Crystal; Space group; System; Functional; Remark; Result
MnCo3Ga2; P4/nmm, #129; -; r²SCAN; -; volume 11.6 Å³ per atom
ZrTiB4; P6/mmm, #191; -; r2SCAN+rVV10; -; "density 5.39 g/cm³; energy above competing phases 19 meV/atom; cohesive energy 7.11 eV/atom; states at Fermi level 0.11 per eV per atom"
Nb3Mo2Ru; Cmmm, #65; -; r²SCAN; -; calculated band gap 0.00 eV
Li8AgTa7O24; P1, #1; -; r²SCAN; -; "shear modulus 57 GPa; Young's modulus 137 GPa"
Pr2CuGe3; Fmmm, #69; -; r2SCAN+rVV10; 78% if the elements aren't told apart; share of the equilibrium shape on its main form of face 61 %
Ruddlesden–Popper NaLaTiO4(001); -; -; r²SCAN; -; surface energy 0.45 J/m²
LiLuCl4; P2/c, #13; -; r²SCAN; -; bulk modulus 20 GPa
Sc4AgAlSi4; P4/m; (310) surface; r²SCAN; -; surface energy 1.46 J/m²
L-Mg2NF(001); -; -; r²SCAN; -; surface energy 0.98 J/m²
SrAl2S4; Cccm, #66; -; PBEsol, at the ground state's structure; -; estimated depth of Ce³⁺'s 5d level below the conduction band 1.82 eV
FeTeSe; P213, #198; neutral vacancy on the selenium sublattice (V_Se); r²SCAN; -; change of the net moment by a vacancy 0.29 μB
Ba2PbO3(001); P-1, #2; -; r²SCAN; -; surface energy 0.26 J/m²
MnPd3Ge2; Pnma, #62; -; r²SCAN; -; "density 9.55 g/cm³; energy above competing phases -6 meV/atom; cohesive energy 4.35 eV/atom; states at Fermi level 0.29 per eV per atom"
NaLi23Nb8O32; Cm, #8; -; HSE06; -; formation energy -2.49 eV per atom
CaGe3S4; Pm, #6; -; r2SCAN+rVV10; -; "binding energy of a hydrogen-like acceptor 10.0 meV; orbital radius of a hydrogen-like acceptor 24.0 Å; binding energy of a hydrogen-like donor 6.0 meV; orbital radius of a hydrogen-like donor 38.4 Å; static permittivity that screens a point charge 29.6"
Mn3Ir5; Cmmm, #65; neutral vacancy on the manganese sublattice (V_Mn), Mn-rich; r²SCAN; -; formation energy 2.95 eV
Bi3VO7; P-1, #2; -; HSE06; -; calculated band gap 3.84 eV
SrSbF5; Pbcm, #57; -; an estimate of Ce³⁺'s light (r2SCAN+U ΔSCF and a learned potential's force constants, scaled to measurement); -; estimated energy of Ce³⁺'s 5d-4f emission 4.37 eV
Ag(C6H6)(ClO4); Cmcm, #63; -; HSE06; -; calculated band gap 4.30 eV
Mn6GaGe; P-6m2, #187; -; r²SCAN; -; magnetic moment 0.72 μB per atom
SrLa4Si3O13(10-12); P-3, #147; -; r²SCAN; -; surface energy 1.06 J/m²
Al2Se3; Cc, #9; -; r²SCAN; -; electronic permittivity by r2SCAN 5.34
YCoGa5; P4/mmm, #123; -; RPBE; +0.43 eV on another face; adsorption energy of H less that of OH by RPBE 0.99 eV
zinc-blende AlP; F-43m; -; r²SCAN; -; volume 20.5 Å³ per atom